First-principles data

Ta$_2$NiGe (#11) | DFT (r2SCAN) | DOS at E$_F$ 0.69 per eV per atom